DFT results

[r²SCAN+rVV10] Mo(110) with half a monolayer of O adsorbed at three-fold hollows in a (2×1) pattern, I atom (bonded to Hf, and to 2 Mo of the surface) of intact adsorbed HfI4, coverage 0.89 × 10¹⁴ cm⁻²: interatomic distance between bonded I and Hf atoms = 3.02 Å, closest I–Mo contact distance to the surface = 2.91 Å, longest I–Mo bond length to the surface = 3.24 Å, height relative to the topmost heavy atom of the surface before adsorption = 1.6 Å
[r²SCAN+rVV10] bare (100)-oriented silicon surface with asymmetric dimers in a primitive (2×2) pattern, I atom (bonded to Hf; one of 2 alike) of intact adsorbed HfI4, coverage 0.85 × 10¹⁴ cm⁻²: interatomic distance between bonded I and Hf atoms = 2.74 Å, height relative to the topmost heavy atom of the surface before adsorption = 3.6 Å